DFT results

Task: estimate the r2SCAN result for V2FeAl in I4/mmm.
Answer: mean spins with what they induce (Fe) 2.28 μB

Q: What does r²SCAN+rVV10 give for the cesium ruthenium chloride CsRuCl6 in R-3m?
A: The mean spins with what they induce (Ru) is 3 μB.

Q: What does r2SCAN give for the calcium cobalt vanadium oxide Ca2CoVO6 in P2_1/m?
A: The mean spins with what they induce (Co) is 3.71 μB.

Task: estimate the r²SCAN+U result for MnPaAsO6 in P-31c.
Answer: mean spins with what they induce (Mn) 5 μB